α-Al2O3 (R-3c), vacancy of O next to interstitial H, charge 0, spin 1/2, about C1 symmetry, nucleus: Al with 1 H at 1.65 Å and 5 O at 1.85 to 2.00 Å, 3.43 Å from the atom with the most spin / PBEsol on HSE06 geometries (remark: this charge is never the stable one) / aluminum-27 nuclear quadrupole coupling eQV_zz/h -5.75 MHz / Voronoi spin population of the atom 0.045 electrons